compound	case	method	remark	C_Q(⁷¹Ga) [MHz]	quadrupole asymmetry parameter η
non-crystalline InGaZnO4 formed by cooling at 270 kelvin per picosecond	Ga atom (with a share of the trapped electrons; neighbours O at 1.81, 1.84, 1.84 and 1.93 Å; nearest metal In at 3.00 Å; 2.29 Å from the defect) at an O vacancy (charge 0; the missing O was bonded to 1 In, 1 Ga and 2 Zn; nearest metals In at 1.6 Å, Zn at 1.8 Å, Ga at 2.3 Å, Zn at 2.8 Å and Ga at 3.4 Å)	LAK on r2SCAN geometries	such values missed their lab check; a learned potential made the glass	20.6	0.21